* bare rutile TiO2(110), surface Ti atom (bonded to 5 O, and to C of the adsorbate; 0.9 Å below the adsorbate-free surface's top heavy atom) beside the adsorbed product of the step InMe3 → InMe2* + Me*, coverage 0.87 per nm²: r2SCAN on r2SCAN+rVV10 geometries (remark: the product may have lower forms; less sure, as electrons probably drifted into a level that the hole pulls down) Bader charge of Ti (with the core hole, counting its charge) 1.98 e
* low quartz (silicon dioxide), S–O defect pair (S_O–O_i), charge -1, spin 1/2, about C1 symmetry, nucleus: Si with 4 O at 1.64 to 1.77 Å and 1 S at 2.09 Å, 2.09 Å from the atom with the most spin: PBEsol on HSE06 geometries (remark: this charge is never the stable one) net spin on the atom (in its Voronoi cell) -0.004 electrons
* Mo interstitial in a-MgSiO3, charge state 0, averaged over the lowest-energy site in each cell: DFT-r2SCAN (remark: this method missed its lab check; a learned potential made the glass) distance from Mo to its nearest atom 2.17 Å
* acetic-acid-assisted wet-etch step in which water cleaves the Si-O bond of Si(OSiH3)2F-OSiH3, a cluster representing SiO2, 3 additional explicit water molecules, 1 M etchant, associative mechanism: ωB97M-V/SMD//B3LYP-D4 (remark: this method missed its lab check) Gibbs energy of the reactant complex relative to the separated reactants (25 °C) 29.7 kJ/mol, Gibbs energy of the first transition state relative to the separated reactants (Si-O forms, 25 °C) 45.6 kJ/mol, Gibbs energy of the intermediate relative to the separated reactants (adduct, 25 °C) 38.2 kJ/mol, Gibbs energy of the second transition state relative to the separated reactants (Si-O breaks and 2 H transfers, 25 °C) 64.4 kJ/mol, Gibbs energy of the product complex relative to the separated reactants (25 °C) 31.2 kJ/mol